* anatase TiO2 (I41/amd) with F on 1.56% of the O sites (9.1×10²⁰ cm⁻³), periodic array of neutral dopants, at the undoped r2SCAN lattice, site symmetry mm2: r²SCAN (remark: not checked against measurements) mean nearest-neighbor distance of F 2.104 Å, shortest nearest-neighbor distance of F 2.053 Å, longest nearest-neighbor distance of F 2.206 Å, displacement of F from the lattice site 0.10 Å, mean nearest-neighbor distance of the replaced atom in the undoped host 1.951 Å